First-principles data

According to DFT-r2SCAN, titanium impurity diffusion along the Σ7 [-111](321) STGB of FCC rhodium (remark: this method missed its lab check) has a ΔE_seg (reference: most stable solute site in bulk Rh, negative = segregation favored) of -0.03 eV.